First-principles data

excess In atom in non-crystalline Y2O3, charge +1, mean over cells by DFT (r2SCAN) (remark: not checked against measurements; a learned potential made the glass) => migration energy barrier to a distance of 10 Å, referenced to the lowest site 3.85 eV
excess Mg atom in non-crystalline La2Si2O7, charge +2, mean over cells by PBEsol on r2SCAN geometries (remark: not checked against measurements; a learned potential made the glass; a lower path may be missing; the glass settles at the lowest site, which raises the barrier) => migration energy barrier to a distance of 10 Å, referenced to the lowest site 2.74 eV